HSE06+D3 predicts that rhombohedral COTe (R3m) (2 GPa) has a mean atomic volume of 23.6 Å^3/atom.